DFT-HSE06 run on mercury(II) selenide (HgSe) (Pmn21) finished: computed bandgap energy = 0.8 eV [experiment: HgSe (F-43m): band gap 0.0 eV (zero-gap material)]
WC run on (110) pyrite-type GeN2 surface (Pa-3), 5.0 Å thick film finished: computed bandgap energy = 0.0 eV